Computed values

Within GGA-PBEsol, a substitutional In impurity at the Si site in trigonal BaSr2MgSi2O8 (P-3m1) (1 in 6) is found to have a total spin moment ms of the cell of 1 μB and a largest atomic spin magnetic moment of 0.456 μB.
Within LDA, a substitutional Br impurity at the O site in B8 barium oxide (6.25% Br) (remark: doubtful) is found to have a total spin moment ms of the cell of 0.001 μB and a largest atomic spin magnetic moment of 0.000 μB.
Within r2SCAN+D3(BJ)-ATM, a neutral missing O atom (site 1 of 3) in monoclinic Zn2V3O8 (C2/m) (26-atom cell) (remark: doubtful: the cells may be in different spin or electronic states, so their differences needn't come from the stated change) is found to have a total spin moment ms of the cell of 2 μB and a largest atomic spin magnetic moment of 0.901 μB.
A substitutional Fe impurity at the Mo site in orthorhombic molybdenum(VI) oxide (25% Fe) was studied in rVV10, where its total spin moment ms of the cell equals 2 μB and its largest atomic spin magnetic moment equals 1.224 μB.